Simulation summary

[r²SCAN] CSTi2 (P63/mmc): in-plane strain for the best match to a 4H-SiC(0001) substrate without symmetry breaking = 3.9 %, minimum matching area on 4H-SiC(0001) within 2% lattice mismatch = 107 Å², misfit strain for the best simple symmetry-preserving match to 4H-SiC(0001) = 3.9 %, misfit strain for the best simple match to 4H-SiC(0001) = 3.9 %
[r²SCAN] BaTe2 (I4/mcm): shear modulus μ = 17 GPa, modulus of elasticity in tension = 43 GPa
[r²SCAN] Ba3O9Y4 (R32), (01-12) slab (remark: perhaps lowered by a distortion): specific surface energy = 0.89 J/m^2
[r2SCAN+rVV10] P63mc MoN(11-20) on Fd-3m ZnGa2O4(111), fit 2 (remark: this method failed a lab check: work of separation): interfacial work of separation = 2.34 J/m^2
[r2SCAN+rVV10] SrMg (110) (Pm-3m)/Cu2GeS3 (010) (Cc) interface: minimum atom–atom distance between film and substrate = 2.59 Å, interface dipole = -1.71 eV
[r2SCAN+rVV10] Sc5GeTe5 (C2/m): average volume per atom = 26.2 Å^3/atom
[r2SCAN+rVV10 with HSE06 band edges] P63/mmc Nb2GaC(0001) on C2/m Sc2Si2O7(110) (remark: this method failed a lab check: a barrier's change between two metals on one substrate): electron injection barrier = 1.10 eV, hole injection barrier = 5.29 eV
[r2SCAN+rVV10] ZrIr3 (111) (Pm-3m)/NbAu2 (10-10) (P6/mmm) interface: interfacial work of separation = 5.56 J/m^2, minimum atom–atom distance between film and substrate = 2.62 Å, work function of ZrIr3 minus that of NbAu2 = 0.734 eV
[r2SCAN+rVV10 with HSE06 band edges] I4/mmm Ca2ZnN2(001) on R-3c GaF3(01-12): valence band discontinuity ΔE_v (positive if higher in Ca2ZnN2) = 7.18 eV, conduction band discontinuity ΔE_c (positive if higher in Ca2ZnN2) = 1.02 eV
[r2SCAN+rVV10 with HSE06 band edges] Te3SeO8 (001) (P-1)/MoTe2 (0001) (P63/mmc) heterojunction: valence band discontinuity ΔE_v (positive if higher in Te3SeO8) = -1.78 eV, conduction band discontinuity ΔE_c (positive if higher in Te3SeO8) = 0.925 eV
[r2SCAN+rVV10 with HSE06 band edges] WS2 (0001) (P63/mmc) covered by As (0001) (R-3m), coincidence cell 2 (remark: this method failed a lab check: a barrier's change between two metals on one substrate): electron injection barrier = 0.454 eV, hole injection barrier = 1.05 eV
[r2SCAN+rVV10] P-3m1 SnS2(0001) on Imm2 SrSi6N8(110): minimum atom–atom distance between film and substrate = 2.16 Å
[r2SCAN+rVV10] GeTe (100) (Fm-3m)/BaZnOS (010) (Cmcm) interface: interfacial work of separation = 0.350 J/m^2, minimum atom–atom distance between film and substrate = 2.64 Å, interface dipole = 0.122 eV
[r²SCAN] Ag2MgSr (Pnma): ΔE_f = -0.22 eV per atom
[r2SCAN+rVV10] Al (100) (Fm-3m)/B6O (10-11) (R-3m) interface (remark: this method failed a lab check: work of separation): interfacial work of separation = 3.12 J/m^2
[r2SCAN+rVV10 with HSE06 band edges] Xe (111) (Fm-3m)/InP (111)B (F-43m) heterojunction, coincidence cell 3: valence band discontinuity ΔE_v (positive if higher in Xe) = -3.31 eV, conduction band discontinuity ΔE_c (positive if higher in Xe) = 2.28 eV
[r2SCAN+rVV10 with HSE06 band edges] PrScO3 (100) (Pnma)/Si (100) (Fd-3m) heterojunction, coincidence cell 2 (remark: 4f levels left out): valence band discontinuity ΔE_v (positive if higher in PrScO3) = -3.51 eV, conduction band discontinuity ΔE_c (positive if higher in PrScO3) = 1.44 eV
[r2SCAN+rVV10] PtAs2 (100) (Pa-3)/PbS (100) (Fm-3m) interface: interfacial work of separation = 1.02 J/m^2, minimum atom–atom distance between film and substrate = 2.28 Å, interface dipole = 1.21 eV
[r2SCAN with hybrid band edges] Sc0.7Nb0.3O1.8/4H-SiC stack (remark: a learned potential made the glass; this method failed a lab check: barrier for electrons): electron barrier height = -0.00100 eV
[r2SCAN+rVV10] PbS (100) (Fm-3m)/YBO3 (100) (Cmcm) interface: interfacial work of separation = 0.832 J/m^2, minimum atom–atom distance between film and substrate = 2.49 Å, interface dipole = 0.512 eV
[r2SCAN+rVV10 with HSE06 band edges] CaMg2Bi2 (0001) (P-3m1)/Al2O3 (0001) (R-3c) heterojunction: valence band discontinuity ΔE_v (positive if higher in CaMg2Bi2) = 5.28 eV, conduction band discontinuity ΔE_c (positive if higher in CaMg2Bi2) = -2.34 eV
[r²SCAN] film of LaSi2 on InAlP2 (001): γ_int = -0.137 J/m^2
[HSE06 + spin-orbit coupling] interface of In0.5625Al0.125Ga0.3125As with GaAs0.4375Sb0.5625, (110) orientation, at the in-plane lattice constant of InP: conduction band discontinuity ΔE_c (positive if higher in GaAs0.4375Sb0.5625) = 0.423 eV, valence band discontinuity ΔE_v (positive if higher in In0.5625Al0.125Ga0.3125As) = -0.502 eV, computed E_g(In0.5625Al0.125Ga0.3125As) = 0.774 eV, computed E_g(GaAs0.4375Sb0.5625) = 0.695 eV
[r2SCAN+rVV10] BaCdO2 (Pnma): D_calc = 7.02 g/cc, ΔE vs. competing phases = -21 meV/atom, cohesive energy E_c = 4.43 eV per atom
[r²SCAN] TiMo5 (C2/m), (010) surface: specific surface energy = 2.90 J/m^2
[r2SCAN+rVV10 with HSE06 band edges] BeTe (111)A (F-43m)/La3TaO7 (110) (Cmcm) heterojunction, coincidence cell 3: valence band discontinuity ΔE_v (positive if higher in BeTe) = 2.43 eV, conduction band discontinuity ΔE_c (positive if higher in BeTe) = -0.112 eV
[r2SCAN+rVV10] ZrGe (110) (Pnma)/Si (100) (Fd-3m) interface (remark: this method failed a lab check: work of separation): interfacial work of separation = 1.97 J/m^2
[r2SCAN+rVV10 with HSE06 band edges] PtS2 on WTeSe: conduction band discontinuity ΔE_c (positive if higher in PtS2) = -0.336 eV
[r2SCAN+rVV10 with HSE06 band edges] LuN (100) (Fm-3m)/HfO2 (001) (P42/nmc) heterojunction: valence band discontinuity ΔE_v (positive if higher in LuN) = 3.20 eV, conduction band discontinuity ΔE_c (positive if higher in LuN) = -2.04 eV
[r2SCAN+rVV10 with HSE06 band edges] RbLaS2 (0001) (R-3m)/BN (0001) (P63/mmc) heterojunction: valence band discontinuity ΔE_v (positive if higher in RbLaS2) = 3.70 eV, conduction band discontinuity ΔE_c (positive if higher in RbLaS2) = 1.61 eV
[HSE06 + spin-orbit coupling] interface of In0.4375Ga0.5625P with AlAs, (001) orientation, at the in-plane lattice constant of GaAs: conduction band discontinuity ΔE_c (positive if higher in AlAs) = -0.0773 eV, valence band discontinuity ΔE_v (positive if higher in In0.4375Ga0.5625P) = 0.0938 eV, computed E_g(In0.4375Ga0.5625P) = 1.95 eV, computed E_g(AlAs) = 1.97 eV
[r2SCAN+rVV10 with HSE06 band edges] InSe (0001) (P63/mmc)/GaAs (111)B (F-43m) heterojunction: valence band discontinuity ΔE_v (positive if higher in InSe) = -1.38 eV, conduction band discontinuity ΔE_c (positive if higher in InSe) = -1.57 eV